Simulation summary

PBE+D3(BJ) run on BiP2 [P2_1/m, no. 11] finished: average distance from the Bi site to its 8 nearest neighbors = 3.100 Å
PBE+U run on Cu4VO4 [P-1, no. 2] finished: mean atomic volume = 12.8 Å³/atom
PW91 run on WTi3O8 [C222, no. 21], +3% biaxial strain in the (010) plane, other dimensions held finished: largest local magnetic moment (spin contribution) = 0.389 μ_B
GGA-PBE run on Ga5PAs2Sb2 [Imm2] finished: mean atomic volume = 25.5 Å³/atom
r²SCAN+D3(BJ)-ATM run on Li5NCl2 [R-3m, no. 166], +0.75% uniaxial strain along [1-100] finished: E(ε) − E(0) = 0.195 meV per atom, uniaxial stress (tension positive) = 0.625 GPa
PBE0@PBE run on Na2KInF6 [Fm-3m] finished: calculated E_g^dir = 7.593 eV
r²SCAN run on NbS2Cl2, 2D form finished: CBM depth below vacuum = 3.95 eV
GGA-PBE run on SrRuO3 [P4/mbm, no. 127] finished: heat of formation = -1.91 eV/atom
MACE-MPA-0 (machine-learned potential) run on Ru2GeSi [Pmn21], -0.5% biaxial strain in the (001) plane finished: E(ε) − E(0) = 0.742 meV per atom, average in-plane normal stress (+ tensile, − compressive) = -1.648 GPa
GGA-PBEsol run on Cu2InGaO4 [P2/m, no. 10] finished: lowest q = 0 optical phonon frequency ν_opt (minus sign if imaginary) = 49.04 1/cm
GGA-PBEsol run on Pt4SiGe3 [Pm, no. 6], -1.2% biaxial strain in the (001) plane finished: N(E) within ~0.2 eV of E_F = 0.474 states/eV per atom
r²SCAN run on MgSnGe2Sb4 [Cm], -3% uniaxial strain along [010] finished: first-shell Mg bond distance (max.) = 3.431 Å, mean transverse normal strain = 0.444 %
GGA-PBE run on Pb6SnSe7 [I4/mmm], +2% uniaxial strain along [001] finished: E(ε) − E(0) = 3.845 meV per atom, uniaxial stress (tension positive) = 1.987 GPa
r²SCAN+D4 run on Sb [R-3m, no. 166] finished: compression modulus = 64 GPa [experimental value: Sb (trigonal, R-3m): bulk modulus 40.4 GPa (single crystal, 295 K, Reuss value from single-crystal elastic constants)]
GGA-PBEsol run on cubic Ag2O, -1.5% biaxial strain in the (001) plane finished: E(ε) − E(0) = 0.103 meV per atom, average in-plane normal stress (+ tensile, − compressive) = -0.076 GPa
GGA-PBEsol run on Zn4GeS6 [Cc, no. 9] finished: calculated E_g^dir = 1.261 eV
GGA-PBEsol run on Pt2GeSi [Pmn2_1, no. 31] finished: a = 3.638 Å, cell parameter along the b axis = 5.707 Å, cell length c = 5.993 Å, calculated density = 13.10 g/cm^3, ⟨d_NN⟩ = 2.460 Å, shortest center-to-vertex distance in the Si coordination polyhedron = 2.424 Å
PET-OMat-S (machine-learned potential) run on CdSiS3, 2D form (remark: doubtful: it includes the strain energy of another functional's geometry) finished: heat of formation = -0.23 eV/atom
MACE-MPA-0 (machine-learned potential) run on CsTlI2 [P4/mmm, no. 123] finished: heat of formation = -1.19 eV/atom
r²SCAN run on Ge4Si3C [Cm, no. 8], -2.4% biaxial strain in the (001) plane finished: mean atomic volume = 18.1 Å³/atom
GGA-PBEsol run on arsenopyrite-type RuSbS finished: calculated density = 7.815 g/cm^3, ⟨d_NN⟩ = 2.402 Å, a = 6.177 Å, cell parameter along the b axis = 6.108 Å, cell length c = 6.185 Å, conventional-cell β = 111.8 degrees [experimental value: density 7.76 g/cm³ (arsenopyrite type, 298 K, X-ray density)]
GGA-PBE run on MgZnO2 [R-3m] finished: calculated density = 5.108 g/cm^3, ⟨d_NN⟩ = 2.135 Å, a = 3.042 Å, cell length c = 14.81 Å, d_min(Zn–any atom) = 2.171 Å
GGA-PBEsol run on SnGeO4 [Cmmm, no. 65], +1.2% uniaxial strain along [010] finished: first-shell Ge bond distance (max.) = 1.947 Å, mean transverse normal strain = -0.104 %
GGA-PBE run on Nb finished: N(E) within ~0.2 eV of E_F = 1.542 states/eV per atom, avg. Fermi velocity v_F = 5.513 10⁵ m/s
r²SCAN run on W3Ge2Si4 [Fmm2, no. 42] finished: first-shell Si bond distance (max.) = 2.702 Å
SevenNet-0+D3(BJ) (machine-learned potential) run on KLiBi2O6 [R3, no. 146] (remark: without LO-TO splitting) finished: highest Γ-point phonon frequency = 630 1/cm
r²SCAN run on Hg4SSe3 [P3m1] (remark: doubtful) finished: heat of formation = -0.22 eV/atom
PET-OMAD-S (machine-learned potential) run on zinc-blende CdTe [F-43m], -0.5% uniaxial strain along [001] finished: E(ε) − E(0) = 0.043 meV per atom, uniaxial stress (tension positive) = -0.097 GPa
rev-vdW-DF2 run on Cu2WS4 [P-42m, no. 111], +3% biaxial strain in the (001) plane finished: E(ε) − E(0) = 13.76 meV per atom, average in-plane normal stress (+ tensile, − compressive) = 3.132 GPa
GGA-PBEsol run on In3GaAs2Sb2 [Cm, no. 8], -1.2% biaxial strain in the (010) plane finished: E(ε) − E(0) = 2.874 meV per atom, average in-plane normal stress (+ tensile, − compressive) = -1.145 GPa
PET-OMat-S (machine-learned potential) run on TiV3O6 [R3] finished: lowest q = 0 optical phonon frequency ν_opt (minus sign if imaginary) = 205.3 1/cm
PET-OMAD-S (machine-learned potential) run on Cu6Ir3Pt [P-6m2, no. 187], -2.4% biaxial strain in the (0001) plane finished: E(ε) − E(0) = 23.45 meV per atom, average in-plane normal stress (+ tensile, − compressive) = -13.04 GPa